TaTiN<sub>2</sub> (Cm) by DFT-r2SCAN → magnetic moment per atom 0.00 μB/atom
NH<sub>4</sub>MgF<sub>3</sub> (I4/mcm) by DFT-r2SCAN → theoretical bandgap 7.87 eV